Calculated properties

| Crystal | System | Method | Remark | Core-level C 1s binding-energy shift (relative to C bonded to 3 H and C in gaseous tBuCOOH) [eV] | Initial-state part of the C 1s shift (relative to C bonded to 3 H and C in gaseous tBuCOOH) [eV] | Final-state (screening) part of the C 1s shift (relative to C bonded to 3 H and C in gaseous tBuCOOH) [eV] |
|---|---|---|---|---|---|---|
| surface of dried amorphous SiO2, with exposed Si atoms under strain and 1.4 free OH per square nanometre | C atom (in C5H9O2; bonded to 3 H and C; one of 3 alike) of reacted tBuCOOH (split into C5H9O2 (on Si) and H (on O)), θ = 0.69 nm⁻² | r2SCAN ΔSCF on r2SCAN+rVV10 geometries | not checked against measurements; one small patch, and a learned potential made the glass; the surface is metastable, as it has a lower form; other products may be lower | 0.03 | 0.55 | -0.52 |